First-principles data

Ba4 Nb2 O9 (space group No. 176) by r2SCAN with the gap of HSE06, with independent particles -> film's extinction coefficient k at 532 nm 0.00, film's refractive index n at 532 nm 1.99
LiNbO3-type zinc metastannate by r2SCAN with the gap of HSE06, with independent particles -> film's extinction coefficient k at 532 nm 0.00, film's refractive index n at 532 nm 2.03
La1 O6 Sb1 Ti1 (space group No. 149) by r2SCAN with the gap of HSE06, with independent particles -> film's extinction coefficient k at 532 nm 0.00, film's refractive index n at 532 nm 2.04
Mg2 S2 Se1 Zn1 (space group No. 36) by r2SCAN with the gap of HSE06, with independent particles -> film's extinction coefficient k at 532 nm 0.00, film's refractive index n at 532 nm 2.22
LiGeTe2 (space group P-1) by r2SCAN with the gap of HSE06, with independent particles -> film's extinction coefficient k at 532 nm 0.58, film's refractive index n at 532 nm 3.31
BiGaO3 (space group Pcca) by r2SCAN with the gap of HSE06, with independent particles -> film's extinction coefficient k at 532 nm 0.00, film's refractive index n at 532 nm 2.21
Ga2 Mg2 S3 Se2 (space group No. 1) by r2SCAN with the gap of HSE06, with independent particles -> film's extinction coefficient k at 532 nm 0.00, film's refractive index n at 532 nm 2.40
BaIn2O4 (space group P21/c) by r2SCAN with the gap of HSE06, with independent particles -> film's extinction coefficient k at 532 nm 0.00, film's refractive index n at 532 nm 2.09
Rb2Zn3S4 (space group Ibam) by r2SCAN with the gap of HSE06, with independent particles -> film's extinction coefficient k at 532 nm 0.00, film's refractive index n at 532 nm 2.18
Na2SeO4 (space group Fddd) by r2SCAN with the gap of HSE06, with independent particles -> film's extinction coefficient k at 532 nm 0.00, film's refractive index n at 532 nm 1.60
Ta2As4O11 (space group P-1) by r2SCAN with the gap of HSE06, with independent particles -> film's extinction coefficient k at 532 nm 0.00, film's refractive index n at 532 nm 2.10
Hg1 O6 Rb2 Te2 (space group No. 166) by r2SCAN with the gap of HSE06, with independent particles -> film's extinction coefficient k at 532 nm 0.00, film's refractive index n at 532 nm 1.92
Ba3Te2O9 (space group P63/mmc) by r2SCAN with the gap of HSE06, with independent particles -> film's extinction coefficient k at 532 nm 0.00, film's refractive index n at 532 nm 1.92
GaAlSb2 (space group R3m) by r2SCAN with the gap of HSE06, with independent particles -> film's extinction coefficient k at 532 nm 0.52, film's refractive index n at 532 nm 4.76
Ba4 Nb2 O12 W1 (space group No. 160) by r2SCAN with the gap of HSE06, with independent particles -> film's extinction coefficient k at 532 nm 0.00, film's refractive index n at 532 nm 2.21
K6Ti2O7 (space group P21/c) by r2SCAN with the gap of HSE06, with independent particles -> film's extinction coefficient k at 532 nm 0.00, film's refractive index n at 532 nm 1.71